{"formula": "Ca3N2", "sg": "P-3m1", "case": "-1.2% biaxial strain in the (10-10) plane", "xc": "DFT-PBEsol", "cell volume per atom [Å³/atom]": 16.7}
{"formula": "MgCd4S2Te3", "sg": "R3m, no. 160", "xc": "PBEsol+D3(BJ)", "cell volume per atom [Å³/atom]": 29.1}
{"formula": "Ca2SeTe", "sg": "R-3m, no. 166", "xc": "DFT (LDA)", "cell volume per atom [Å³/atom]": 27.1}
{"formula": "Pb2Cd2S3Te", "sg": "Pm, no. 6", "case": "+4.5% [010] uniaxial strain", "xc": "r2SCAN+SOC", "cell volume per atom [Å³/atom]": 30.7}